## a-HfO2 dielectric layer contacted on both sides by TiN(001), interface 1
HSE06 results
remark: one small model of the interface; this method failed its lab check
conduction band offset between the metal Fermi level and the oxide, E_CBM − EF: 1.32 eV